Computed values

| Compound | Space group | System | Method | Remark | Highest zone-center phonon frequency [cm-1] |
|---|---|---|---|---|---|
| rhombohedral Zn3Hg2Se4Te | #160 | external pressure of 4 GPa | BEEF-vdW | without LO-TO splitting | 234 |
| trigonal CaSiSeO6 | #149 | constrained to the CaGeSeO6 lattice | SevenNet-0 (machine-learned potential) | without LO-TO splitting | 736 |
| tetragonal V2SiO5 | #141 | - | MACE-MPA-0 (machine-learned potential) | without LO-TO splitting | 896 |
| trigonal HfSSe | #156 | -2.4% biaxial strain parallel to (0001), zero out-of-plane strain | PET-OMat-S+D3(BJ) (machine-learned potential) | without LO-TO splitting | 343 |